Calculated properties

GaN, Ga-site Ca next to Ga-site Mn, M_tot = 2 μ_B at q = +1, M_tot = 3 μ_B at q = 0 by r2SCAN (remark: such barriers missed their lab check, and real ones can be far lower) → ΔE_b for e⁻ capture (Marcus), initial charge state +1 0.38 eV, Marcus-theory energy barrier to hole capture, initial charge 0 0.01 eV
diamond cubic Si [Fd-3m], Bi on Si's site next to interstitial Ni, net spin 0 μB at charge +1 and 1 μB at charge 0 by DD-r2SCAN (remark: the pair isn't bound at some charges; such barriers missed their lab check, and real ones can be far lower) → ΔE_b for e⁻ capture (Marcus), initial charge state +1 0.20 eV
A-type La2O3, La-site Cu, M_tot = 1 μ_B at q = +1, M_tot = 0 μ_B at q = 0 by DD-r2SCAN (remark: it has rearranged away from the named sites; the same atoms are lower as another defect; the host also self-traps holes; such barriers missed their lab check, and real ones can be far lower) → Marcus-theory energy barrier to hole capture, initial charge 0 0.00 eV
α-Al2O3 [R-3c], As on Al's site, net spin 0 μB at charge +2 and 1 μB at charge +1 by r2SCAN (remark: one charge is never the lowest (negative U); such barriers missed their lab check, and real ones can be far lower) → ΔE_b for e⁻ capture (Marcus), initial charge state +2 0.61 eV, E_b,p (classical, CC diagram, q = +1 before capture) 0.29 eV, Marcus-theory energy barrier to hole capture, initial charge +1 0.16 eV
zinc-blende GaP [F-43m], Pt on Ga's site, net spin 0 μB at charge -1 and 1 μB at charge -2 by HISS (remark: the spin is unsure; a lower electronic state was found; other motions may carry the capture; the carrier changes its orbital on the way; such barriers missed their lab check, and real ones can be far lower) → Marcus-theory energy barrier to hole capture, initial charge -2 1.65 eV
zinc-blende Si0.5Ge0.5 [F-43m], Ge-site B next to a Si vacancy, alloy with ordered site occupancy, spin-only moment 0 μ_B at charge state +1, 1 μ_B at charge state 0 by r2SCAN (remark: one charge would lose its carrier to a band; depends on the cell's size; from an extrapolated curve; such barriers missed their lab check, and real ones can be far lower) → ΔE_b for e⁻ capture (Marcus), initial charge state +1 1.90 eV, Marcus-theory energy barrier to hole capture, initial charge 0 0.03 eV
β-Si3N4, Si-site Mg next to antisite Si on the N sublattice, 3-fold Si-coordinated N site, mean distance 1.74 Å, total magnetic moment 0 μB for q = -1 and 1 μB for q = -2, metastable configuration for q = -1 by HSE06 (remark: such barriers missed their lab check, and real ones can be far lower) → ΔE_b for e⁻ capture (Marcus), initial charge state -1 0.06 eV, Marcus-theory energy barrier to hole capture, initial charge -2 1.27 eV
AlN, Al-site Li, M_tot = 2 μ_B at q = 0, M_tot = 1 μ_B at q = -1 by HISS (remark: such barriers missed their lab check, and real ones can be far lower) → Marcus-theory energy barrier to hole capture, initial charge -1 0.09 eV
4H-SiC [P63mc], B on C's site next to Mg on Si's site, on the quasi-cubic site of C and the quasi-cubic site of Si, net spin 1 μB at charge +2 and 2 μB at charge +1 by r2SCAN (remark: it has rearranged away from the named sites; one charge is never the lowest (negative U); the same atoms are lower as another defect; such barriers missed their lab check, and real ones can be far lower) → ΔE_b for e⁻ capture (Marcus), initial charge state +2 0.66 eV, Marcus-theory energy barrier to hole capture, initial charge +1 0.30 eV
ordered Hf0.5Zr0.5O2 [Pc], Hf-site Zn, M_tot = 1 μ_B at q = -1, M_tot = 0 μ_B at q = -2 by DD-r2SCAN (remark: one charge is never the lowest (negative U); the carrier changes its orbital on the way; the host also self-traps holes; such barriers missed their lab check, and real ones can be far lower) → Marcus-theory energy barrier to hole capture, initial charge -2 0.00 eV
alpha-quartz SiO2, Si-site Zr next to Si-site Zr, μ_tot(q = 0) = 0 μB, μ_tot(q = -1) = 1 μB, q = -1 in a metastable atomic configuration by HSE06 (remark: the same atoms are lower as another defect; the pair isn't bound at some charges; one vibration describes it poorly; from an extrapolated curve; such barriers missed their lab check, and real ones can be far lower) → ΔE_b for e⁻ capture (Marcus), initial charge state 0 0.18 eV
GaSb, Ga-site Cu, M_tot = 1 μ_B at q = -1, M_tot = 0 μ_B at q = -2 by HISS (remark: depends on the cell's size; such barriers missed their lab check, and real ones can be far lower) → Marcus-theory energy barrier to hole capture, initial charge -2 0.23 eV